Cu5Ni3 in P4mm by rSCAN (remark: doubtful: it includes the strain energy of another functional's geometry) => formation enthalpy 0.04 eV atom⁻¹
OV in I-4m2 by BEEF-vdW => formation enthalpy -1.65 eV atom⁻¹ [expt.: OV (face-centred cubic, Fm-3m): formation enthalpy = -431.8 kJ/mol, or -2.238 eV/atom (298 K)]